Simulation summary

With r²SCAN, we obtain for LaFeCoC2 (I-4m2) a band centre from the Fermi level (filled shells, Co 3d) of -2.70 eV, an electrons per atom (filled shells, C 2p) of 3.2 and a band centre from the Fermi level (filled shells, C 2p) of -4.56 eV.